Simulation summary

Task: estimate the BLYP result for a neutral C interstitial in Ti2Nb3CN4 [P-6m2] (40-atom cell, from the pure elements) (remark: doubtful: it includes the strain energy of another functional's geometry).
Answer: formation energy 0.02 eV

Q: What does optPBE-vdW give for a neutral Na vacancy (10-fold site) in Na4CdAs2 [R-3m] (28-atom cell, from the pure elements) (remark: doubtful: it includes the strain energy of another functional's geometry)?
A: The formation energy is 1.70 eV.

Task: estimate the HSE06 result for a neutral Ge-on-Ru antisite in MgLaRu2Ge2 [P4mm] (24-atom cell, from the pure elements) (remark: doubtful: it includes the strain energy of another functional's geometry).
Answer: formation energy 2.60 eV

Task: estimate the MACE-MPA-0 (machine-learned potential) result for the neutral Hᵢ defect in CuSrO₆I [P312] (27-site supercell, all Δμ = 0 relative to the elemental phases).
Answer: formation energy -1.36 eV

Task: estimate the PBEsol result for the neutral Vac_Rh defect in RhIr₉Fe₂ [P4/mmm] (48-site supercell, all Δμ = 0 relative to the elemental phases) (remark: doubtful: the cell isn't fully relaxed).
Answer: formation energy 1.51 eV

Task: estimate the PET-OMAD-S (machine-learned potential) result for the neutral Ga_Hf defect in Ga₉Hf₂Mg [P4/mmm] (24-site supercell, all Δμ = 0 relative to the elemental phases).
Answer: formation energy 1.87 eV

Task: estimate the r²SCAN+rVV10 result for the neutral Vac_Ti defect in ordered TiCl₁.₅Br₁.₅ [P-62m] (24-site supercell, all Δμ = 0 relative to the elemental phases) (remark: doubtful: it includes the strain energy of another functional's geometry).
Answer: formation energy 3.02 eV

Q: What does LDA give for the neutral Vac_Br defect (site 1 of 3) in GaCsBr₄ [Pnma] (24-site supercell, all Δμ = 0 relative to the elemental phases) (remark: doubtful: it includes the strain energy of another functional's geometry)?
A: The formation energy is 2.95 eV.